Q: What does WC give for O9Sn3TiZr2 in Amm2?
A: The computed smallest direct gap is 2.287 eV.

Task: estimate the GW (G0W0@PBE) result for O6PbSrTi2 in P4/mmm.
Answer: computed smallest direct gap 3.206 eV

Q: What does r²SCAN give for rutile TiO2 in P42/mnm (-1.6% uniaxial strain along [001])?
A: The computed smallest direct gap is 2.257 eV.
When unstrained TiO2 (rutile, P42/mnm) is measured, the smallest direct gap is 3.2 eV.

Task: estimate the HSE06+D3(BJ) result for O6Sc2SiZn in I4/m (at 8 GPa).
Answer: computed smallest direct gap 4.057 eV